Calculated properties

crystal & symmetry & case & theory & remark & result \\
\hline
wurtzite-structure GaN containing 6.25 at.% zinc and 2.08 at.% molybdenum relative to total cations & - & fully relaxed, single Ga44Zn3MoN48 SQS & r2SCAN+rVV10 & this method missed its lab check & ordinary component of the high-frequency dielectric tensor, E ⊥ c 5.70; high-frequency dielectric constant parallel to the c axis 5.95 \\
a-InGaZnO4 (low density, 4.75 g/cc) & - & O atom (neighbours Ga at 1.79 Å (which has 3 O), Zn at 1.92 Å (4 O), In at 2.15 Å (5 O); 2.66 Å from the defect) at an O vacancy (charge +1; the missing O was bonded to 1 In and 2 Ga; nearest metals Ga at 1.9 Å, In at 2.2 Å, Ga at 2.6 Å, Zn at 3.2 Å and Zn at 3.3 Å) & DFT (r2SCAN) & not checked against measurements; a learned potential made the glass; this form is never the stable one in HSE06 & ¹⁷O isotropic hyperfine coupling constant -55.4 MHz; oxygen-17 principal hyperfine parameter A of smallest magnitude -43.7 MHz; ¹⁷O hyperfine coupling A_yy (intermediate-magnitude principal value) -44.0 MHz; ¹⁷O hyperfine principal value (largest in magnitude) -78.6 MHz \\
otherwise adsorbate-free Si(001)-(2×1) & - & reaction Cl* + H* → HCl(g) (recombinative desorption) at neighbouring atoms of two dimers in one row (Ge-Cl and Ge-H), surface supercell of 2.36 nm² & r2SCAN+rVV10 & - & R(Cl-H) in the transition-state geometry, new bond 1.43 Å; TS bond length of the Ge–H bond that is cleaved 2.07 Å; TS bond length of the Ge–Cl bond that is cleaved 2.58 Å; lower bound on the imaginary frequency of the transition state 74 cm⁻¹ \\
the gas-phase dissociative ionization e⁻ + TiF3(NH2) → TiF2(NH2)⁺ + F + 2 e⁻ & - & - & CCSD(T)//ωB97X-D3(BJ) & not checked against measurements & 0 K thermochemical threshold energy 13.94 eV \\
gas-phase reaction Se(OMe)2 + NH3 → Se(NH2)(OMe) + MeOH & - & - & ωB97M-V//PBE0-D3(BJ) & not checked against measurements & ΔrH(298 K) -5.2 kJ/mol; Gibbs free energy change of the reaction at 298 K and 1 bar -11 kJ/mol; Gibbs free energy change of the reaction at 500 K and 1 bar -16 kJ/mol; Gibbs free energy change of the reaction at 700 K and 1 bar -21 kJ/mol \\
Cl at the Σ11 [1-10] symmetric tilt grain boundary with (113) boundary plane in fcc Cu & - & occupying Cu lattice sites, 1.18 solutes per nm² & LAK + Landauer transport & the same calculation in r2SCAN missed its lab check on pure metals' clean boundaries; may not be converged & solute contribution to the specific grain boundary resistance 0.173 fΩ m²; specific resistance 0.240 fΩ m²; R̄ 21.4 %; ballistic Landauer conductance per unit area 0.8893 ×10¹⁵ S/m² \\
ZrSi & Cmcm & 0.2 at.% excess Zr & RPBE + dilute-defect thermodynamics & the same calculation in r2SCAN missed its lab check on diffusion in compounds & Q_eff (E_f + E_m) for diffusion via Si vacancies, ∥ a, 300 °C 3.91 eV; apparent a-axis diffusion activation energy at 300 °C, Zr antisite–vacancy complex mechanism, formation plus migration 3.72 eV; Q_2V,eff (∥ a, 300 °C), E_f,2V + E_m,2V 5.54 eV; Q_eff (E_f + E_m) for diffusion via Si interstitials, ∥ a, 300 °C 7.53 eV \\
dissociative (e,2e) reaction of gas-phase Sc(SiH3)Cl2 leading to atomic Cl and rearranged Sc(SiH3)Cl⁺ & - & - & r2SCAN-D4//ωB97X-D3(BJ) & not checked against measurements & 0 K thermochemical threshold energy 11.74 eV \\
amorphous In-Ga-Zn-O (In:Ga:Zn = 1:3:2) & - & Ga atom (neighbours O at 1.86, 1.93, 1.96 and 2.06 Å; H at 1.76 and 2.15 Å; nearest metal Zn at 2.86 Å; 1.76 Å from the defect) at an O vacancy holding two H (charge 0; as two H on metals; the missing O was bonded to 2 In and 1 Ga; nearest metals In at 1.8 Å, Ga at 1.8 Å, In at 2.3 Å, Ga at 3.1 Å and Ga at 3.2 Å) & r2SCAN ΔSCF & not checked against measurements; a learned potential made the glass & XPS chemical shift ΔE_b of the Ga 2p level relative to its mean in the defect-free film 0.46 eV \\
hexagonal strontium digallide & P6/mmm, hexagonal & after r2SCAN structural relaxation & PBEsol + Boltzmann transport with a constant mean free path & not checked against measurements & transverse Lorentz-force magnetoresistance Δρ/ρ (mean over three axes, B × MFP = 100 T nm) 0.44 %; transverse Lorentz-force magnetoresistance Δρ/ρ (mean over three axes, B × MFP = 1000 T nm) 18 %; orbital magnetoresistance with field parallel to current (average of three axes, B times mean free path = 100 T nm) 0.089 %; orbital magnetoresistance with field parallel to current (average of three axes, B times mean free path = 1000 T nm) 4.0 % \\
monoclinic hafnium zirconate & P2_1, monoclinic & C_Zr, alloy with an ordered atomic arrangement & hybrid DFT (HSE06) & the carriers may be the host's own; a charge may not be stable; the host's gap may be too narrow & charge-state transition level (4+/2+) referenced to the VBM 0.75 eV; charge-state transition level (4+/2+) under the CBM 4.99 eV; charge-state transition level (2+/0) referenced to the VBM 0.96 eV; charge-state transition level (2+/0) under the CBM 4.79 eV \\
scission of SiHI2* into SiHI* and I* on the (011) face of PtSi terminated by Si (axes b < a < c) & - & - & r2SCAN+rVV10//rev-vdW-DF2 & the same calculation in rev-vdW-DF2 missed its lab check; the saddle has no imaginary mode on a rigid slab & barrier height from the adsorbed reactant to the transition state 0.21 eV \\
SiClOC(CH3)(CHC(CH3)(O))(a) fragmentation to acac(a) + SiCl(a) on (111)-oriented NiSi2 with a terminating layer of Si & - & acac: acetylacetonate & harmonic transition-state theory on RPBE//rev-vdW-DF2 & - & log10 k_fwd (s⁻¹) at 200 °C 3.8; log10 k_fwd (s⁻¹) at 300 °C 5.6; log10 k_fwd (s⁻¹) at 400 °C 6.9; log10 of the backward rate constant in site⁻¹ s⁻¹ at 300 °C and unit coverages 6.4 \\
bare C54-TiSi2(001) & - & reacted AsH3 (split into AsH2 (on Si and Ti) and H (on Si and Ti)), coverage 0.64 per nm² & r2SCAN on r2SCAN+rVV10 geometries & the thin slab distorts; the surface is metastable, as it has a lower form; other products may be lower & adsorbate-modified work function 3.72 eV \\
gaseous AlCl3(py) & - & name: trichloro(pyridine)aluminium & binary-encounter-Bethe (BEB) theory on Hartree-Fock orbitals with an ωB97M-V threshold & not checked against measurements & Maxwellian-averaged ionization rate coefficient at an electron temperature of 2 eV 3.8e-16 m³/s; Maxwellian-averaged ionization rate coefficient at an electron temperature of 3 eV 3.7e-15 m³/s; Maxwellian-averaged ionization rate coefficient at an electron temperature of 5 eV 2.7e-14 m³/s; Maxwellian-averaged ionization rate coefficient at an electron temperature of 10 eV 1.5e-13 m³/s \\
amorphous In-Ga-Zn-O (In:Ga:Zn = 5:1:3) & - & O atom (bonded to 3 In and 1 Zn; 2.95 Å from the defect) at interstitial H (charge -1; as a hydroxyl; nearest metals Zn at 2.4 Å, Zn at 2.4 Å, In at 2.7 Å, In at 2.7 Å and Ga at 2.7 Å) & HSE06 on r2SCAN geometries & such values missed their lab check; a learned potential made the glass; it may ionize in a larger cell; metals trap two of the electrons, and in HSE06 such forms are almost never as stable as charge +1; the sign means little, as η is near 1 & NQCC C_Q for ¹⁷O -1.45 MHz \\